zirconium bismuth oxide Zr2BiO2 (I4/mmm, No. 139), (101)-oriented surface, 7.1 Å thick layer | HSE06 | ionisation energy: 2.71 eV
ordered WSe0.5Te1.5 (Cm, No. 8), nanosheet, layer number N = 1 | r2SCAN+rVV10 (remark: doubtful) | E_vac − E_CBM: 3.53 eV
(010) intermetallic Sr2Ag2Ga surface (C2/c, No. 15), 12.1 Å thick layer | r2SCAN | density of electronic states g(E) within roughly 0.2 eV on either side of the Fermi level: 0.667 states/eV per atom
intermetallic AuCu6Sn5 (P-6m2, No. 187), neutral gold-on-tin antisite defect (site 3 of 3), 36-atom cell, μi = μi(pure element) | SevenNet-l3i5 (machine-learned potential) | energy of formation: 0.34 eV
(100) intermetallic Ni7Zn3 surface (C2/m, No. 12), 12.4 Å thick layer | optB88-vdW | magnetic moment: 0.19 μ_B/atom
intermetallic Zn7Al (Fm-3m, No. 225), silicon substitutional on aluminum, 1 of 4 replaced | r2SCAN | density of electronic states g(E) within roughly 0.4 eV on either side of the Fermi level: 0.297 states/eV per atom
calcium magnesium titanium oxide CaMgTi2O6 (R3, No. 146), neutral oxygen vacancy (4-fold site), 40-atom cell, μi = μi(pure element) | SevenNet-0 (machine-learned potential) | energy of formation: 5.50 eV
iodine (I) (C2, No. 5), neutral iodine vacancy (site 1 of 4), supercell of 24 atoms | rVV10 | net μ_spin per cell: 0.995 μ_B | largest on-site spin moment: 0.150 μ_B